formula  symmetry  system  functional  result  observed
InBNP  P3m1  -  DFT-PBE  lattice constant a 3.375 Å; lattice constant c 5.727 Å; density 5.015 g/cm³; mean distance to the nearest neighbour 1.828 Å; mean distance from In to its 3 nearest neighbours 2.159 Å  -
ordered Ta0.5Nb0.5C  R-3m  -  DFT-PBE  lattice constant a 3.168 Å; lattice constant c 15.53 Å; density 10.99 g/cm³; mean distance to the nearest neighbour 2.234 Å; shortest distance between two atoms 2.228 Å  -
L10 NiFe  P4/mmm  -  DFT-PBEsol  lattice constant a 2.468 Å; lattice constant c 3.533 Å; density 8.838 g/cm³; mean distance to the nearest neighbour 2.468 Å; shortest distance between two atoms 2.468 Å  a = 2.533, c = 3.582 Å (tetrataenite, tetraauricupride type, primitive tetragonal cell, Z=1); NiFe (tetrataenite, P4/mmm): density 8.28 g/cm³
Hf4CN3  Cmmm  Mo-on-Hf substitution (MoHf) (next to 2 C and 4 N), 1 out of 16  DFT (r2SCAN)  lattice constant a 6.417 Å; lattice constant b 9.061 Å; lattice constant c 3.204 Å; mean distance from the doped site to its 6 nearest neighbours 2.296 Å; change in volume per atom -0.725 %  -
rutile TiO2  P4_2/mnm  Ag-on-Ti substitution (AgTi), 1 out of 16  DFT-PBE  lattice constant a 4.666 Å; lattice constant c 2.971 Å; mean distance from the doped site to its 6 nearest neighbours 2.079 Å; change in volume per atom 1.236 %  -
In2S2Se  C2  -  DFT-PBE  lattice constant a 11.70 Å; lattice constant b 6.784 Å; lattice constant c 7.164 Å; β of the conventional cell 122.2 °  -
WNbO4  Cmmm  -  DFT-PBEsol  lattice constant a 6.989 Å; lattice constant b 7.041 Å; lattice constant c 2.763 Å; density 8.324 g/cm³; mean distance to the nearest neighbour 1.992 Å; shortest distance between two atoms 1.954 Å  -
CoSr2H6  Fm-3m  Sb-on-Sr substitution (SbSr), 1 out of 8  DFT-PBE  lattice constant a 7.530 Å; mean distance from the doped site to its 12 nearest neighbours 2.830 Å; change in volume per atom 4.033 %  -